DFT results

| Compound | Symmetry | Case | Method | Remark | Result |
|---|---|---|---|---|---|
| alpha-quartz silica | P3₂21, trigonal | V_O-C_O associate, spin magnetic moments of 1 and 0 μB in charge states +3 and +2, respectively, metastable in charge state +2 | DD-r2SCAN | one charge is never the lowest (negative U); a lower electronic state was found; the pair isn't bound at some charges; an unsure charge correction | mass-weighted displacement ΔQ between charge states +3 and +2 11.51 amu^½ Å; maximum displacement of any atom between the q = +3 and q = +2 geometries 1.05 Å |
| sapphire (aluminum oxide) | - | Hᵢ-C_O associate, spin magnetic moments of 1 and 0 μB in charge states +2 and +1, respectively, metastable in charge state +2 | DD-r2SCAN | one charge is never the lowest (negative U) | mass-weighted displacement ΔQ between charge states +2 and +1 1.86 amu^½ Å; maximum displacement of any atom between the q = +2 and q = +1 geometries 0.47 Å |
| HfZrO₄ (HZO) | Pc, monoclinic | Hᵢ-C_O associate, O site, 1 Hf + 2 Zr neighbours at a mean 2.11 Å, net moment 0 μB at charge +1 and 1 μB at charge 0 | HSE06 | one charge is never the lowest (negative U) | mass-weighted displacement ΔQ between charge states +1 and 0 4.64 amu^½ Å; maximum displacement of any atom between the q = +1 and q = 0 geometries 0.69 Å |
| diamond (carbon) | - | Au_C center, total spin moment of 1 μB in the +2 charge state and 2 μB in the +1 charge state | r2SCAN | the spin is unsure | mass-weighted displacement ΔQ between charge states +2 and +1 1.28 amu^½ Å; maximum displacement of any atom between the q = +2 and q = +1 geometries 0.08 Å |
| 3C-silicon carbide | F4̄3m, cubic | Nᵢ center, total spin moment of 1 μB in the +2 charge state and 0 μB in the +1 charge state | r2SCAN | the spin is unsure; a lower electronic state was found | mass-weighted displacement ΔQ between charge states +2 and +1 0.93 amu^½ Å; maximum displacement of any atom between the q = +2 and q = +1 geometries 0.08 Å |
| monoclinic hafnia | P2₁/c, monoclinic | La_Hf-C_O associate, O site in a shell of 4 Hf, mean radius 2.20 Å, charge states -2 and -3 with net moments of 1 μB and 0 μB respectively, the -3 state being metastable | HSE06 | the pair isn't bound at some charges | mass-weighted displacement ΔQ between charge states -2 and -3 2.79 amu^½ Å; maximum displacement of any atom between the q = -2 and q = -3 geometries 0.11 Å |
| diamond cubic Si | Fd-3m | Zn on Si's site next to interstitial Si, net spin 0 μB at charge +2 and 1 μB at charge +1 | HSE06 | it has rearranged away from the named sites | mass-weighted displacement ΔQ between charge states +2 and +1 0.29 amu^½ Å; maximum displacement of any atom between the q = +2 and q = +1 geometries 0.01 Å |
| extra Ga atom at an interstitial site near the amorphous HfO₂/amorphous In₃GaZn₂O₈ interface | - | 0.0 Å into the amorphous In3GaZn2O8 from interface 2, bonded to 4 O at charge +3, bonded to 1 Ga + 3 O at charge +1 | HSE06 | one site in one model; one charge is only metastable; the glass itself may hold the carrier; includes a wider rearrangement of the stack; not converged with the cell's size; this method missed its lab check; includes rebonding | mass-weighted displacement ΔQ between charge states +3 and +1 30.2 amu^½ Å |